| Formula | Space group | Case | Theory | Remark | Calculated E_gap [eV] | experimental value |
|---|---|---|---|---|---|---|
| Ca3In2P4 | Pnnm | - | PBE0@PBE | - | 2.14 | - |
| monoclinic Rb₂NaAgTi₂O₆ | C2, No. 5 | [001]–[010] shear strain: +4.5% | r2SCAN meta-GGA | - | 2.84 | - |
| Ge₂TeSe | - | ultrathin sheet, uniaxially strained by +2% along a shortest lattice vector, transverse dimensions unchanged | RPBE | doubtful: the k-points may have missed a band edge, or a crossing of bands | 0.99 | - |
| trigonal strontium tin silicide SrSn₂Si₂ | P-3m1, No. 164 | - | optB86b-vdW | - | 0.00 | - |
| rhombohedral AgAl intermetallic | R-3m, No. 166 | - | rVV10 | - | 0.00 | - |
| delta-NbNi₃ | - | -3% (001) biaxial strain, out-of-plane dimension fixed | DFT (PBE) | - | 0.00 | - |
| trigonal V₆PN₂ | P-31m, No. 162 | ordered P-31m structure with 33% unlike-atom pairs | DFT (PBEsol) | - | 0.00 | - |
| orthorhombic Al₃PAs₂ | Imm2, No. 44 | - | DFT (PBE) | - | 1.48 | - |
| orthorhombic magnesium zinc oxide Mg₅ZnO₆ | Cmmm, No. 65 | +1% biaxial strain parallel to (001) | DFT-LDA | - | 2.69 | - |
| monoclinic CoAg₂Cu intermetallic | P2/m, No. 10 | fixed CoNi₂Cu cell | revPBE | - | 0.00 | - |
| monoclinic BiTaS₂Se₂ | Cm, No. 8 | - | PBE+D3(BJ) | - | 0.00 | - |
| cubic gallium antimonide GaSb | Pm-3m, No. 221 | fixed InSb cell | PW91 | - | 0.00 | unstrained GaSb (cubic, F-43m): band gap 0.7 eV (300 K) |
| trigonal lanthanum scandium yttrium oxide LaScY₂O₆ | P3m1, No. 156 | - | LAK | - | 4.07 | - |
| trigonal Ge₅Si₃ | P3m1, No. 156 | - | DFT (PBEsol) | - | 0.15 | - |
| rhombohedral Sn₄C₃Ge | R3m, No. 160 | +0.8% biaxial strain parallel to (0001) | rev-vdW-DF2 | - | 0.00 | - |
| rhombohedral cobalt nickel silicide Co₃NiSi₈ | R-3m, No. 166 | pressurized to 20 GPa | MS2 | - | 0.00 | - |
| B1 LaSb | - | -2% biaxial strain parallel to (001) | DFT (PBE) | - | 0.00 | unstrained LaSb (NaCl type, Fm-3m): band gap 0 eV (a metal, no gap) |
| CuBr | - | sheet | r2SCAN meta-GGA | - | 2.01 | - |
| orthorhombic AlB₃N₃P | Pmm2, No. 25 | - | HSE06@PBE | - | 2.29 | - |
| rhombohedral barium strontium oxide BaSrO₂ | R-3m, No. 166 | -4.5% biaxial strain parallel to (0001) | GW (G0W0 from PBE) | - | 3.81 | - |
| hexagonal Cr₄ZnGeC₂ | P-6m2, No. 187 | - | DFT (PBE) | - | 0.00 | - |
| Al2SeS | P3m1 | +1.6% biaxial strain in the (0001) plane, other dimensions held | HSE06 hybrid DFT | - | 1.96 | - |
| α-Al | - | pressurized to 12 GPa | r2SCAN meta-GGA | - | 0.00 | Al (Fm-3m) at ambient pressure: band gap 0 eV (a metal, no gap) |
| Ir5Sn7 | I4mm | - | RPBE | - | 0.00 | - |